DFT results

harmonic transition-state theory on r²SCAN+rVV10//rev-vdW-DF2 predicts that CH3C(CH)NH2* → CH3C(C)NH2* + H* on Rh(111) (remark: the same calculation in rev-vdW-DF2 missed its lab check on barriers; the slab's lower magnetic state isn't used) has a log10 of the forward rate constant in s⁻¹ (200 °C) of 10.0, a log10 of the forward rate constant in s⁻¹ (300 °C) of 10.6, a log10 of the forward rate constant in s⁻¹ (400 °C) of 11.0 and a log10 of the backward rate constant in s⁻¹ (300 °C, per site at unit coverages) of 7.7.
harmonic transition-state theory on r²SCAN+rVV10//rev-vdW-DF2 predicts that the reaction CH2C(CH)N* → CHC(CH)N* + H* on Mo(111) (remark: the same calculation in rev-vdW-DF2 missed its lab check on barriers) has a log10 of the forward rate constant in s⁻¹ (200 °C) of 4.7, a log10 of the forward rate constant in s⁻¹ (300 °C) of 6.1, a log10 of the forward rate constant in s⁻¹ (400 °C) of 7.2 and a log10 of the backward rate constant in s⁻¹ (300 °C, per site at unit coverages) of 2.8.
harmonic transition-state theory on optB88-vdW//rev-vdW-DF2 gives the reaction CoH(tmeda)Cl* + H* → Co(tmeda)Cl* + H2* on Al/Co-terminated CoAl(110) (tmeda: tetramethylethylenediamine) (remark: the same calculation in rev-vdW-DF2 missed its lab check on barriers; the program warned about an electronic state) a log10 of the forward rate constant in s⁻¹ (200 °C, per site at unit coverages) of -4.6, a log10 of the forward rate constant in s⁻¹ (300 °C, per site at unit coverages) of -1.4 and a log10 of the forward rate constant in s⁻¹ (400 °C, per site at unit coverages) of 0.9.
harmonic transition-state theory on rev-vdW-DF2 predicts that the formation of CH3N* and adsorbed atomic carbon from CH3NC* on Al-terminated gamma-TiAl(110) (remark: this method missed its lab check on barriers) has a log10 of the forward rate constant in s⁻¹ (200 °C) of 4.7, a log10 of the forward rate constant in s⁻¹ (300 °C) of 6.2, a log10 of the forward rate constant in s⁻¹ (400 °C) of 7.2 and a log10 of the backward rate constant in s⁻¹ (300 °C, per site at unit coverages) of -0.9.
harmonic transition-state theory on RPBE//rev-vdW-DF2 gives *Al(CH3)2Cl2 → *Al(CH3)2Cl + *Cl on the Al/Ni-terminated NiAl(110) facet a log10 of the forward rate constant in s⁻¹ (200 °C) of 7.6, a log10 of the forward rate constant in s⁻¹ (300 °C) of 8.5, a log10 of the forward rate constant in s⁻¹ (400 °C) of 9.1 and a log10 of the backward rate constant in s⁻¹ (300 °C, per site at unit coverages) of 10.9.
harmonic transition-state theory on r²SCAN+rVV10//rev-vdW-DF2 predicts that the reaction CHC(O)O* → CC(O)O* + H* on Ir(211) (remark: the same calculation in rev-vdW-DF2 missed its lab check on barriers; the saddle has no imaginary mode on a rigid slab; the saddle is mainly another motion than the bond's breaking) has a log10 of the forward rate constant in s⁻¹ (200 °C) of 3.2, a log10 of the forward rate constant in s⁻¹ (300 °C) of 4.9, a log10 of the forward rate constant in s⁻¹ (400 °C) of 6.2 and a log10 of the backward rate constant in s⁻¹ (300 °C, per site at unit coverages) of -1.2.
harmonic transition-state theory on r²SCAN+rVV10//rev-vdW-DF2 predicts that the reaction SiF4* → SiF3* + F* on Ni/Si-terminated NiSi(010) (axes b < a < c) (remark: the same calculation in rev-vdW-DF2 missed its lab check on barriers) has a log10 of the forward rate constant in s⁻¹ (200 °C) of 4.8, a log10 of the forward rate constant in s⁻¹ (300 °C) of 6.0, a log10 of the forward rate constant in s⁻¹ (400 °C) of 6.9, a log10 of the backward rate constant in s⁻¹ (300 °C, per site at unit coverages) of -1.7 and a log10 of the reaction probability per collision from the gas (300 °C) of -6.7.
harmonic transition-state theory on rev-vdW-DF2 gives the reaction CH2CCH* → CHCCH* + H* on Co/Si-terminated CoSi2(110) (remark: this method missed its lab check on barriers) a log10 of the forward rate constant in s⁻¹ (200 °C) of 3.8, a log10 of the forward rate constant in s⁻¹ (300 °C) of 5.5, a log10 of the forward rate constant in s⁻¹ (400 °C) of 6.7 and a log10 of the backward rate constant in s⁻¹ (300 °C, per site at unit coverages) of 9.6.
harmonic transition-state theory on r²SCAN+rVV10//rev-vdW-DF2 predicts that the reaction SiN(CH3)2* → N(CH3)2* + Si* on Si-terminated Mo5Si3(110) (remark: the same calculation in rev-vdW-DF2 missed its lab check on barriers) has a log10 of the forward rate constant in s⁻¹ (200 °C) of -0.8, a log10 of the forward rate constant in s⁻¹ (300 °C) of 1.4, a log10 of the forward rate constant in s⁻¹ (400 °C) of 2.9 and a log10 of the backward rate constant in s⁻¹ (300 °C, per site at unit coverages) of 3.2.
harmonic transition-state theory on optB88-vdW//rev-vdW-DF2 gives the reaction CC(C)CHCHCC* → CCHCHC(C)C* + C* on Ru(10-15) (remark: the same calculation in rev-vdW-DF2 missed its lab check on barriers) a log10 of the forward rate constant in s⁻¹ (200 °C) of -3.8, a log10 of the forward rate constant in s⁻¹ (300 °C) of -0.8, a log10 of the forward rate constant in s⁻¹ (400 °C) of 1.3 and a log10 of the backward rate constant in s⁻¹ (300 °C, per site at unit coverages) of 1.5.
harmonic transition-state theory on optB88-vdW//rev-vdW-DF2 gives the dissociation of adsorbed NO into adsorbed N and adsorbed O on the Si-terminated (111) surface of C54 TiSi2 (remark: the same calculation in rev-vdW-DF2 missed its lab check on barriers) a log10 of the forward rate constant in s⁻¹ (200 °C) of 13.0, a log10 of the forward rate constant in s⁻¹ (300 °C) of 13.1, a log10 of the forward rate constant in s⁻¹ (400 °C) of 13.1 and a log10 of the backward rate constant in s⁻¹ (300 °C, per site at unit coverages) of -14.4.
harmonic transition-state theory on RPBE//rev-vdW-DF2 gives the reaction CH3CCHCCH3* → CH3CCHCCH2* + H* on Co/Si-terminated CoSi(100) a log10 of the forward rate constant in s⁻¹ (200 °C) of 11.5, a log10 of the forward rate constant in s⁻¹ (300 °C) of 11.9, a log10 of the forward rate constant in s⁻¹ (400 °C) of 12.2 and a log10 of the backward rate constant in s⁻¹ (300 °C, per site at unit coverages) of 9.9.
harmonic transition-state theory on rev-vdW-DF2 gives the AlH(CH3)2F* + RhF5* → Rh(CH3)F5* + AlH(CH3)F* step on the (110) surface of RhAl with mixed Al/Rh termination (remark: this method missed its lab check on barriers; a pose with a barely broken bond is lower; only an estimate, as no saddle converged) a log10 of the forward rate constant in s⁻¹ (200 °C, per site at unit coverages) of 2.4, a log10 of the forward rate constant in s⁻¹ (300 °C, per site at unit coverages) of 3.9 and a log10 of the forward rate constant in s⁻¹ (400 °C, per site at unit coverages) of 5.0.
harmonic transition-state theory on RPBE//rev-vdW-DF2 predicts that CHNH* → HCN* + H* on the N-terminated ε-TaN(10-11) surface has a log10 of the forward rate constant in s⁻¹ (200 °C) of 2.2, a log10 of the forward rate constant in s⁻¹ (300 °C) of 4.1, a log10 of the forward rate constant in s⁻¹ (400 °C) of 5.5 and a log10 of the backward rate constant in s⁻¹ (300 °C, per site at unit coverages) of 0.2.
harmonic transition-state theory on RPBE//rev-vdW-DF2 gives the reaction SiClCH3* → CH3* + SiCl* on Ni(111) a log10 of the forward rate constant in s⁻¹ (200 °C) of 3.2, a log10 of the forward rate constant in s⁻¹ (300 °C) of 4.7, a log10 of the forward rate constant in s⁻¹ (400 °C) of 5.8 and a log10 of the backward rate constant in s⁻¹ (300 °C, per site at unit coverages) of 7.3.
harmonic transition-state theory on RPBE//rev-vdW-DF2 predicts that TaF2* → TaF* + F* on the Al-terminated Al3Ta(110) surface (remark: DFT didn't follow the whole path) has a log10 of the forward rate constant in s⁻¹ (200 °C) of 4.4, a log10 of the forward rate constant in s⁻¹ (300 °C) of 5.8, a log10 of the forward rate constant in s⁻¹ (400 °C) of 6.8 and a log10 of the backward rate constant in s⁻¹ (300 °C, per site at unit coverages) of 7.6.